RPBE//r²SCAN+rVV10 gives the reaction Hf(SCH3)2* + 2 Cl* → Hf vacancy + HfCl2(SCH3)2(g) at a top Hf atom (originally bonded to 4 O and 3 Cl) on chlorinated (-111) facet of m-HfO2 carrying 9.2 Cl per square nanometre (A = 1.31 nm² per surface cell) (remark: not checked against measurements; includes the strain of a crowded layer; may include a rearrangement of the surface) a desorption energy of the etching product of -0.26 eV. ωB97M-V//r²SCAN+rVV10 predicts that the reaction Zn(CH3COO)2* → Zn vacancy + Zn(CH3COO)2(g) at a top Zn atom (originally bonded to 4 F and 1 O) on fluorinated wurtzite ZnO(10-10) with 11.9 F/nm² (A = 1.34 nm² per surface cell) (remark: not checked against measurements; the surface is metastable, as it has a lower form) has a desorption energy of the etching product of 3.54 eV. HSE06-D3(BJ)//r²SCAN+rVV10 predicts that the reaction Hf(py)2* + 4 F* → HfF4(py)2(g) (py = pyridine) at the added Hf atom (originally bonded to 6 F) on HfF4(100) with one added HfF4 unit (1.52 nm² cell) (remark: not checked against measurements) has a desorption energy of the etching product of 2.84 eV. HSE06-D3(BJ)//r²SCAN+rVV10 predicts that the reaction Ga(N2H4)2* + 3 F* → Ga vacancy + GaF3(N2H4)2(g) at a top Ga atom (originally bonded to 3 F and 2 O) on fluorinated β-Ga2O3 (010) surface with an F coverage of 11.6 nm⁻² (A = 1.37 nm² per surface cell) (remark: not checked against measurements; a state may be metastable; the surface is metastable, as it has a lower form) has a desorption energy of the etching product of 5.09 eV. ωB97M-V//r²SCAN+rVV10 gives the reaction Al(Me2amd)2* + F* → Al vacancy + AlF(Me2amd)2(g) (Me2amd = N,N'-dimethylacetamidinate) at a top Al atom (originally bonded to 5 F) on amorphous form of AlF3 (A = 1.39 nm² per surface cell) (remark: not checked against measurements; one site of one small amorphous model) a desorption energy of the etching product of 4.58 eV. HSE06-D3(BJ)//r²SCAN+rVV10 gives the reaction Zr* + 4 F* → Zr vacancy + ZrF4(g) at a top Zr atom (originally bonded to 6 F) on amorphous form of ZrF4 (A = 1.39 nm² per surface cell) (remark: not checked against measurements; one site of one small amorphous model) a desorption energy of the etching product of 2.73 eV. RPBE//r²SCAN+rVV10 predicts that the reaction Ga(TMEDA)* + 3 F* → Ga vacancy + GaF3(TMEDA)(g) (TMEDA = tetramethylethylenediamine) at a top Ga atom (originally bonded to 5 F) on GaF3(01-12) at its fivefold site (2.01 nm² cell) (remark: not checked against measurements) has a desorption energy of the etching product of 1.45 eV. RPBE//r²SCAN+rVV10 predicts that the reaction La(Me2amd)2* + F* → La vacancy + LaF(Me2amd)2(g) (Me2amd = N,N'-dimethylacetamidinate) at a top La atom (originally bonded to 9 F) on LaF3 (0001) surface (A = 1.33 nm² per surface cell) (remark: not checked against measurements; a state may be metastable) has a desorption energy of the etching product of 0.86 eV.